formula  case  theory  remark  result
non-crystalline In–Ga–Zn oxide with [In]:[Ga]:[Zn] = 2:1:1  O atom (bonded to 2 In and 1 Ga at 1.81 to 2.16 Å), pristine, quenched model 6  r²SCAN with semicore states  such values missed their lab check; a learned potential made the glass  C_Q(¹⁷O) 2.99 MHz
amorphous InGaZnO4 of low density (5.24 g/cm³)  O atom (bonded to 1 Ga and 2 Zn; 2.81 Å from the defect) at an O vacancy holding one H (charge +1; as H on metal; the missing O was bonded to 2 Ga and 1 Zn; nearest metals Ga at 1.9 Å, Zn at 2.7 Å, Ga at 3.1 Å, Zn at 3.2 Å and Ga at 3.3 Å)  r2SCAN  such values missed their lab check; a learned potential made the glass  C_Q(¹⁷O) 4.94 MHz; electric field gradient asymmetry parameter 0.48
a-InZnO (In:Zn = 1:2)  O atom (bonded to 3 In and 1 Zn; 3.39 Å from the defect) at an O vacancy holding two H (charge 0; as two H on metals; the missing O was bonded to 4 In; nearest metals In at 2.3 Å, In at 2.6 Å, In at 2.6 Å, In at 2.8 Å and Zn at 3.0 Å)  HSE06 on r²SCAN geometries  such values missed their lab check; a learned potential made the glass  C_Q(¹⁷O) 2.47 MHz
a-InGaO (In:Ga = 2:1)  O atom (bonded to 4 In; 3.82 Å from the defect) at interstitial H (charge -1; as a hydroxyl; nearest metals In at 2.5 Å, Ga at 2.5 Å, In at 2.6 Å, In at 2.6 Å and In at 2.9 Å)  HSE06 on r²SCAN geometries  such values missed their lab check; a learned potential made the glass; it may ionize in a larger cell; metals trap two of the electrons, and in HSE06 such forms are almost never as stable as charge +1; includes a lasting rearrangement of the glass  C_Q(¹⁷O) 2.99 MHz
a-InZnO (In:Zn = 5:1)  O atom (bonded to 3 In; 1.67 Å from the defect) at interstitial H (charge -1; as a hydroxyl; nearest metals In at 2.4 Å, In at 2.6 Å, In at 2.6 Å, In at 2.9 Å and In at 3.0 Å)  LAK on r²SCAN geometries  such values missed their lab check; a learned potential made the glass; it may ionize in a larger cell; metals trap two of the electrons, and in HSE06 such forms are almost never as stable as charge +1; includes a lasting rearrangement of the glass  C_Q(¹⁷O) -2.12 MHz
non-crystalline In–Ga–Zn oxide with [In]:[Ga]:[Zn] = 1:4:1  O atom (bonded to 1 In and 2 Ga at 1.90 to 2.20 Å), pristine, quenched model 1  HSE06 on r²SCAN geometries  such values missed their lab check; a learned potential made the glass  C_Q(¹⁷O) 5.84 MHz
a-GaZnO (Ga:Zn = 1:2)  O atom (bonded to 1 Ga and 2 Zn; 3.07 Å from the defect) at interstitial H (charge +1; as a hydroxyl; nearest metals Ga at 2.4 Å, Zn at 2.5 Å, Zn at 2.6 Å, Ga at 2.8 Å and Zn at 3.1 Å)  r2SCAN  such values missed their lab check; a learned potential made the glass  C_Q(¹⁷O) 5.03 MHz; electric field gradient asymmetry parameter 0.18
a-InGaO (In:Ga = 3:1)  O atom (bonded to 4 In; 3.12 Å from the defect) at interstitial H (charge +1; as a hydroxyl; nearest metals Ga at 2.3 Å, In at 2.6 Å, In at 2.8 Å, In at 3.0 Å and In at 3.0 Å)  r2SCAN  such values missed their lab check; a learned potential made the glass  C_Q(¹⁷O) 3.28 MHz; electric field gradient asymmetry parameter 0.50
non-crystalline In–Ga–Zn oxide with [In]:[Ga]:[Zn] = 2:2:1  O atom (bonded to 1 In, 2 Ga and 1 Zn; 3.81 Å from the defect) at interstitial H (charge -1; as H on metal; nearest metals In at 1.8 Å, In at 2.0 Å, Ga at 2.8 Å, In at 3.1 Å and Zn at 3.2 Å)  HSE06 on r²SCAN geometries  such values missed their lab check; a learned potential made the glass; usually not the lowest form at this charge  C_Q(¹⁷O) 4.01 MHz
non-crystalline In–Ga–Zn oxide with [In]:[Ga]:[Zn] = 1:3:2  O atom (bonded to 3 Ga; 2.75 Å from the defect) at an O vacancy holding two H (charge +2; as one H on metal and a hydroxyl; the missing O was bonded to 1 Ga and 3 Zn; nearest metals Ga at 1.7 Å, Zn at 2.1 Å, Zn at 2.2 Å, Zn at 2.7 Å and Ga at 3.0 Å)  r2SCAN  such values missed their lab check; a learned potential made the glass; includes a lasting rearrangement of the glass  C_Q(¹⁷O) 5.12 MHz; electric field gradient asymmetry parameter 0.40
non-crystalline In–Ga–Zn oxide with [In]:[Ga]:[Zn] = 2:3:1  O atom (bonded to 2 Ga and 2 Zn at 1.88 to 2.12 Å), pristine, quenched model 1  LAK on r²SCAN geometries  such values missed their lab check; a learned potential made the glass  C_Q(¹⁷O) -2.93 MHz
non-crystalline In–Ga–Zn oxide with [In]:[Ga]:[Zn] = 4:1:1  O atom (bonded to 2 In and 2 Zn at 1.93 to 2.37 Å), pristine, quenched model 1  r²SCAN with semicore states  such values missed their lab check; a learned potential made the glass  C_Q(¹⁷O) -1.53 MHz
a-InGaO (In:Ga = 1:1)  O atom (bonded to 3 In and 1 Ga at 1.90 to 2.36 Å), pristine, quenched model 1  r2SCAN  such values missed their lab check; a learned potential made the glass  C_Q(¹⁷O) -3.19 MHz; electric field gradient asymmetry parameter 0.83
amorphous In-Ga-Zn oxide (In:Ga:Zn = 1:2:1)  O atom (bonded to 1 In and 2 Ga; 2.85 Å from the defect) at interstitial H (charge -1; as a hydroxyl; nearest metals Ga at 2.3 Å, In at 2.5 Å, Ga at 2.6 Å, In at 2.8 Å and Ga at 2.9 Å)  r2SCAN  such values missed their lab check; a learned potential made the glass; it may ionize in a larger cell; metals trap two of the electrons, and in HSE06 such forms are almost never as stable as charge +1; includes a lasting rearrangement of the glass  C_Q(¹⁷O) 5.33 MHz; electric field gradient asymmetry parameter 0.41
non-crystalline In–Ga–Zn oxide with [In]:[Ga]:[Zn] = 4:2:3  O atom (bonded to 4 In; 2.34 Å from the defect) at an O vacancy holding one H (charge -1; as H on metal; the missing O was bonded to 2 In and 1 Zn; nearest metals In at 1.7 Å, In at 2.1 Å, Zn at 2.1 Å, In at 3.4 Å and In at 3.5 Å)  LAK on r²SCAN geometries  such values missed their lab check; a learned potential made the glass; metals trap two of the electrons, and in HSE06 such forms are almost never as stable as charge +1  C_Q(¹⁷O) -1.57 MHz
amorphous In2O3 (a-In2O3)  O atom (bonded to 4 In; 3.67 Å from the defect) at an O vacancy (charge 0; the missing O was bonded to 3 In; nearest metals In at 1.7 Å, In at 2.0 Å, In at 2.6 Å, In at 3.8 Å and In at 3.8 Å)  LAK on r²SCAN geometries  such values missed their lab check; a learned potential made the glass; it may ionize in a larger cell  C_Q(¹⁷O) -2.64 MHz